Simulation summary

r2SCAN+U predicts that LiTiP2O7 in P21 has a Ti 3d orbital occupancy per atom of 2.0, an occupied Ti 3d band centre relative to the VBM of -3.23 eV, a P 3p orbital occupancy per atom of 1.0, an occupied P 3p band centre relative to the VBM of -7.42 eV, an O 2p orbital occupancy per atom of 4.9 and an occupied O 2p band centre relative to the VBM of -5.20 eV.

r2SCAN+rVV10 gives EuGdAuTe3 in P2_1/m a magnetic moment on the europium atom of 6.87 μ_B and a magnetic moment on the gadolinium atom of 7.04 μ_B.

r2SCAN+rVV10 predicts that AuSnSe2 in R-3m has a shortest Au–Se bond length of 2.38 Å and a shortest Sn–Se bond length of 2.83 Å.

r²SCAN predicts that MnFe2Ge3 in Cmmm has a plasma frequency of 2.97 eV, a Fermi velocity vF (rms) of 3.44 ×10⁵ m/s, a ρ0λ product of 20.6 ×10⁻¹⁶ Ω m², a lowest plasma frequency ωp of 2.65 eV, a maximum plasma energy ħω_p of 3.38 eV and a figure of merit ρλ along the optimal transport axis of 18.7 ×10⁻¹⁶ Ω m².